DFT results

[PBE0-D3(BJ)] gaseous Sr(NEt2)2: Sr-N distance (centre to ligand) = 2.316 Å, intrinsic atomic orbital charge on the central Sr = 1.82 e, Bader charge on the central Sr = 1.56 e